First-principles data

* C_Si near the interface of SiO₂ with the polar (0001) and (000-1) faces of 4H-SiC, 3.2 Å inside 4H-SiC from interface 1, SiO₂/4H-SiC on the (0001) Si face: HSE06 (remark: one site in one model; shallow levels aren't counted) stable charge state across the 4H-SiC band gap 0.00 e